Computed values

We ran r2SCAN+rVV10 on SnVS₄ [P3̄m1, No. 164] and found that its density of states within about 0.4 eV of the Fermi energy is 0.377 states/eV per atom, its spin polarization near the Fermi level is 85.30 % and its highest spin magnetic moment among all atomic sites is 1.285 Bohr magnetons.
We ran r2SCAN+rVV10 on Al₄Sr [I4/mmm, No. 139] and found that its density of states within about 0.4 eV of the Fermi energy is 0.251 states/eV per atom.
When Al₂In₂PNSb₂ [P3m1, No. 156] (1 + 1 superlattice) is calculated with DFT (PBE), the density of states within about 0.4 eV of the Fermi energy is 0.157 states/eV per atom.
We ran DFT (PBEsol) on SnIn [P4/mmm, No. 123] (1 + 1 superlattice) and found that its density of states within about 0.4 eV of the Fermi energy is 0.516 states/eV per atom.
When ordered PdGe₀.₅Si₀.₅ [Pmc2₁, No. 26] is calculated with DFT (PBEsol), the density of states within about 0.4 eV of the Fermi energy is 0.269 states/eV per atom.
We ran DFT (PBE) on MoNi3 [Pmmn] and found that its density of states within about 0.4 eV of the Fermi energy is 0.838 states/eV per atom.
When Ni₂RuPtSi₄ [Pm, No. 6] is calculated with revPBE, the density of states within about 0.4 eV of the Fermi energy is 0.322 states/eV per atom.
When PtPdGeSi [Pmn2₁, No. 31] (2 + 2 superlattice) is calculated with DFT-LDA, the density of states within about 0.4 eV of the Fermi energy is 0.259 states/eV per atom.